crystal  symmetry  system  theory  computed bandgap energy [eV]  experimental value
palmierite-type Ba3Nb2O8  R-3m  at 4.5 GPa  HSE06  6.31  -
Fe5Pt4Ni4  No. 87  -  PBEsol+DMFT  0.00  -
CdZn3S2Te2  No. 160  -  HSE06  0.72  -
C10H8Cl2F2N2Pt  No. 2  at 0.5 GPa  HISS  4.25  -
Ba2Nb5O9  P4/mmm  -  PBEsol  0.00  -
K2CdSiTe4  Fmm2  +0.75% biaxial strain in the (010) plane  DD-PBE0+SOC  1.34  -
YIn2Ga2P5  Immm  -  HSE06  0.00  -
Ge3Bi2Te6  No. 160  +1.5% uniaxial strain along [11-20], other dimensions held  HSE12  0.00  unstrained Ge3Bi2Te6 (R-3m): band gap 0.24 eV (0 K)
C4H6O2S2  P-1  at 3 GPa  HSE06+D3  3.69  -
NbP6O12  R-3  -  vdW-DF2  0.00  -
TiSeS4  No. 10  -1.2% biaxial strain in the (100) plane  r2SCAN  0.68  -
Hf2RuPdAs2  No. 122  -  HSE03  0.76  -
Hf4Ni3  P6/mmm  on the lattice of Ta4Ni3  r2SCAN  0.00  -
CoPtPd2Si5  No. 156  +3% uniaxial strain along [0001]  HSEsol+SOC  0.00  -
MnFe2PtPd2  C2/m  on the lattice of MnFe2PtNi2  PBEsol  0.00  -
SrCu3Ge4O12  No. 204  on the lattice of SrCu3Sn4O12  B3PW91  2.15  -
PbGeBr4  No. 10  -  DD-r2SCANH  3.58  -
Ca4Mn3Zn  Pmm2  -  BEEF-vdW  0.00  -
TiVSn2S8  No. 10  +2% biaxial strain in the (001) plane, other dimensions held  rev-vdW-DF2  0.00  -
Au6In5  No. 12  -4.5% uniaxial strain along [100], other dimensions held  HSE06  0.00  -
Sr3Al3Ge2TaO14  P321  on the lattice of Sr3Ga3Ge2TaO14  HSE06  5.70  -
Ta2TiNb12  No. 87  -2.25% uniaxial strain along [001], other dimensions held  HSE06  0.00  -
C6H12AgN2O8  P-1  at 2 GPa  HSE06+D3(BJ)  0.00  -
ZnP2  No. 160  -1% biaxial strain in the (11-20) plane  HSE06  0.00  unstrained ZnP2 (β): band gap 1.6 eV (single crystal, direct, forbidden transition, E perpendicular to c, optical absorption)
Ti3InN  No. 221  -2.4% uniaxial strain along [001], other dimensions held  WC  0.00  -
Mo3CrN4  No. 166  -  PBEsol+DMFT  0.00  -
MoTiGaC  No. 164  -  LDA  0.00  -
NiSeBr  No. 12  -  HSE06  0.80  -
HfMnCoRh  No. 216  -0.5% uniaxial strain along [001]  PBEsol+DMFT  0.00  -
Au4B  No. 166  -2.4% biaxial strain in the (0001) plane, other dimensions held  LDA  0.00  -
Al3AuO6  No. 2  at 2 GPa  HLE17  1.77  -
KLaSe2  No. 166  -  HSE06  3.04  -